First-principles data

compound & symmetry & case & method & remark & result \\
\hline
FePt2Ni & P4/mmm & +0.75% biaxial strain in the (001) plane & HISS & - & net magnetic moment μ 1.43 μB/atom \\
Co4PdMn & Cm & - & PBEsol & doubtful & mean density of states in a window of roughly ±0.2 eV centred on EF 1.329 states/eV per atom; spin polarization P close to the Fermi level -29.99 %; maximum local spin moment 1.771 Bohr magnetons \\